Formula	Symmetry	Case	Theory	Remark	Specific surface energy [J m-2]
InBi (indium bismuthide)	P6_3mc	(11-20)-oriented surface, 9.5 Å slab	PET-MAD-S 1.6 (machine-learned potential)	-	0.31
PtAg2	P-3m1	(10-11) surface, 6.9 Å film	LDA	doubtful: it includes the strain energy of another functional's geometry	1.97
ordered In0.8Ga0.2P0.8Sb0.2	Imm2	(010)-oriented surface, 8.4 Å slab	LDA	doubtful: it includes the strain energy of another functional's geometry	0.69
Cr3C	Pnma	(001) surface, 11.2 Å film	PBEsol	-	3.29
CdTe (cadmium telluride)	Pnma	(100)-oriented surface, 14.1 Å slab	HSE06	-	0.10
Ta10W	C2/m	(100)-oriented surface, 17.5 Å slab	LDA	doubtful: it includes the strain energy of another functional's geometry	3.06
MgYPd	P-62m	(10-10)-oriented surface, 19.2 Å slab	r2SCAN	-	1.22
AgCuF3	Pnma	(001)-oriented surface, 5.5 Å slab	PBEsol	-	0.25
BaAuZnIn	R3m	(11-20)-oriented surface, 11.4 Å slab	PET-MAD-S 1.6 (machine-learned potential)	-	0.71
TaPt2	Immm	(001)-oriented surface, 12.7 Å slab	r2SCAN+SOC	-	2.47
Na2Fe2OSe2	I4/mmm	(100) surface, 10.0 Å film	HSE12s	doubtful: it includes the strain energy of another functional's geometry	0.79
GaAl4N5	I-4	(100) surface, 10.4 Å film	HSE06	-	4.28
ordered In0.6Ga0.4As	C2	(100)-oriented surface, 14.0 Å slab	r2SCAN	-	1.00
Ba3Mg4La	P4/mmm	(110) surface, 5.9 Å film	r2SCAN+D3(BJ)-ATM	doubtful: it includes the strain energy of another functional's geometry	0.56
AuAl	P6_3/mcm	(0001)-oriented surface, 7.1 Å slab	HSE06	doubtful: it includes the strain energy of another functional's geometry	1.02
ordered Sn0.25Ge0.75	R-3	(11-20)-oriented surface, 5.2 Å slab	LDA	doubtful: it includes the strain energy of another functional's geometry	0.74